In3Ga5As8 in Pm, neutral Ga-on-In antisite (site 3 of 3), 32-atom cell, from the pure elements by r2SCAN+rVV10 → formation enthalpy -0.1 eV
RhPt2 in I4/mmm, neutral Pt vacancy, 27-atom cell, Pt-rich by PBEsol → formation enthalpy 1.3 eV
Sn$_{2}$TeSe$_{6}$ in C2/m, 2D sheet, 1 ML by HSE06+D3 → cleavage energy E$_{cl}$ 0.2 J/m2
plattnerite (lead(IV) oxide), Pt substituting for Pb, 1 in every 8 substituted by r2SCAN (remark: doubtful: the cell may not be fully relaxed) → cell parameter a 4.927 angstrom, c 3.383 angstrom, average distance from the dopant site to its 6 nearest neighbors 2.021 angstrom, volume change per atom -2.932 %
WPt6Ni in P4/mmm by PBEsol+DMFT → largest lasting magnetic moment of any d shell in the paramagnetic regime 0.753 μ_B, largest instantaneous d-shell moment m$_{inst}$ 1.047 μ_B
Ca$_{4}$MgAg$_{5}$ in P4/mmm by PBEsol → density of states within about 0.4 eV of the Fermi energy 0.554 states/eV per atom
HfPd$_{6}$In in P4/mmm by PBEsol+SOC (remark: doubtful: the average over energy may be far from the value at the Fermi level itself, and can even change the other way) → density of states within about 0.4 eV of the Fermi energy 0.490 states/eV per atom
V$_{4}$C$_{2}$Si in Cmcm, Ge substituting for Si, 1 in every 6 substituted by r2SCAN → substitution energy E$_{sub}$ 0.5 eV
NbO$_{2}$I in Pnma, 2D sheet, 2 ML by SevenNet-0+D3(BJ) (machine-learned potential) → cleavage energy E$_{cl}$ 0.3 J/m2
Bi2Ge2O7 in C2/m, (110) surface, 17.0 Å film by r2SCAN → theoretical smallest direct gap 2.703 eV
SrCaSi in F$\bar{4}$3m, (1 1 0) surface, 5.2 Å thin film by GW (G0W0@r2SCAN) → theoretical smallest direct gap 1.420 eV
AlTiTaO$_{6}$ in P4$_{2}$nm, (1 0 0) surface, 6.9 Å thin film by r2SCAN → electron affinity χ 5.3 eV
Ni$_{2}$Sn$_{3}$ in P6$_{3}$/mmc, (0001) surface, 18.5 Å thin film by r2SCAN → mean NN distance 2.573 angstrom, geometric slab thickness excluding atomic radii 16.68 angstrom, minimum distance between any two atoms 2.484 angstrom
In$_{2}$Te in P$\bar{3}$m1 by SevenNet-l3i5 (machine-learned potential) (remark: doubtful: it relaxed to a cell whose proportions differ from the given one's by over 8%) → ΔH$_{f}$ -0.2 eV atom⁻¹; vs experimental value: In2Te (phase not stated): formation enthalpy -19 kcal/mol (298 K)
Ti$_{3}$Ta$_{2}$NbRu$_{6}$ in P$\bar{3}$m1 by HISS → density of states within about 0.4 eV of the Fermi energy 0.499 states/eV per atom
BaVF$_{6}$ in R$\bar{3}$, (11$\bar{2}$0) surface, 7.4 Å thin film by HSE06 → electron affinity χ 5.0 eV
RuNiCu$_{2}$ in R3m, (11$\bar{2}$0) surface, 3.9 Å thin film by SevenNet-0 (machine-learned potential) → surface energy 1.9 J/m2
ScZrIrAg in F$\bar{4}$3m, (1 1 0) surface, 9.3 Å thin film by HSE06 → work function Φ 3.9 eV
RhNi3 in Pmmn by r2SCAN+rVV10 → density of states within about 0.2 eV of the Fermi energy 1.206 states/eV per atom, DOS spin polarization near E$_{F}$ -73.83 %, max. atomic spin moment m$_{s}$ 0.982 μ_B
Rb5Co2O4 in P-1, Fe substituting for Co (3-fold site), 1 in 8 by r2SCAN → M$_{tot}$ per cell 21 μ_B, max. atomic spin moment m$_{s}$ 3.169 μ_B
VPd$_{11}$ in Cmmm, (0 1 0) surface, 11.6 Å thin film by PBEsol → density of states within about 0.2 eV of the Fermi energy 1.331 states/eV per atom
triclinic copper(II) tungstate in P$\bar{1}$, Ta substituting for W, 1 in every 4 substituted by r2SCAN+rVV10 (remark: not the ground state; doubtful: it includes the strain energy of another functional's geometry) → substitution energy E$_{sub}$ -0.9 eV
D03 Fe$_{3}$Ge, Pt substituting for Fe (next to 8 Fe), 16.7% Pt substitution by r2SCAN → density of states within about 0.4 eV of the Fermi energy 0.604 states/eV per atom, DOS spin polarization near E$_{F}$ -43.22 %, M$_{tot}$ per cell 13.68 μ_B, max. atomic spin moment m$_{s}$ 2.844 μ_B
Au$_{5}$Zn$_{2}$Al$_{2}$ in C2/m, (0 0 1) surface, 20.7 Å thin film by HSE12s → work function Φ 4.4 eV
LaAuGe in P-6m2, Zn substituting for Ge, 1 in 12 by r2SCAN+SOC (remark: doubtful: it includes the strain energy of another functional's geometry) → substitution energy E$_{sub}$ 0.8 eV
tungsten (W), Sn on a lattice site, 1 in every 54 substituted by PBEsol (remark: doubtful) → substitution energy E$_{sub}$ 1.2 eV
Ru$_{4}$NiAl$_{5}$ in P4/mmm, (1 0 1) surface, 11.7 Å thin film by MACE-MPA-0 (machine-learned potential) → surface energy 2.6 J/m2
YAgAl in P$\bar{6}$2m, (10$\bar{1}$0) surface, 12.4 Å thin film by PBEsol → work function Φ 3.3 eV
Pd2Te2SeS in P3m1, sheet, 3 layers by HSE06+D3(BJ) (remark: doubtful) → work function Φ 6.2 eV
K$_{2}$LaO$_{6}$I in Fm$\bar{3}$m by r2SCAN+D3(BJ) (remark: doubtful: it includes the strain energy of another functional's geometry) → ΔH$_{f}$ -2.0 eV atom⁻¹
VTa2NbC4 in R3m, (11-20) surface, 4.6 Å film by r2SCAN → density of states within about 0.2 eV of the Fermi energy 0.476 states/eV per atom
SnTeS$_{4}$ in Pmn2$_{1}$, Bi substituting for Te, 1 in every 4 substituted by DSH (remark: doubtful) → theoretical maximum bandgap in the neighbourhood of the Fermi energy 0.712 eV, M$_{tot}$ per cell 0.500 μ_B, max. atomic spin moment m$_{s}$ 0.103 μ_B